Gd2O3 (P-3m1), on the lattice of Y2O3 by DFT-PBEsol -> net magnetic moment μ 2.80 μ_B/atom
FePbO2 (P4/mmm) by revPBE -> net magnetic moment μ 0.79 μ_B/atom
Ga2Fe3Cr3 (Amm2), lattice fixed to that of Cr3Fe3Sn2 by DFT-PBEsol -> net magnetic moment μ 0.79 μ_B/atom
Cr3TiLi4O8 (C2/m) by DFT-r2SCAN -> net magnetic moment μ 0.12 μ_B/atom
LaSm (R-3m), uniaxially strained by +0.75% along [1-100] by DFT-PBE -> net magnetic moment μ 3.31 μ_B/atom
TiTa8AlC6 (P-6m2) by DFT (LDA) -> net magnetic moment μ 0.00 μ_B/atom
WHfEuKO6 (F-43m), at 6 GPa by DFT-PBEsol -> net magnetic moment μ 0.69 μ_B/atom
MnNi2Si (Fm-3m) by AM05 -> net magnetic moment μ 0.94 μ_B/atom
Bi2MnCa (P4/nmm), (100)-plane biaxial strain: +3.6%, cell clamped out of plane by DFT (LDA) -> net magnetic moment μ 0.00 μ_B/atom
Zr2VSe3Te3 (P3m1) by PBE+D3(BJ) -> net magnetic moment μ 0.13 μ_B/atom
orthorhombic CrYO3, +1% (100) biaxial strain by DFT-PBE (remark: not the ground state) -> net magnetic moment μ 0.60 μ_B/atom
FeTaO4 (F222), +1.6% uniaxial strain along [100], other dimensions held by DFT-PBEsol -> net magnetic moment μ 0.00 μ_B/atom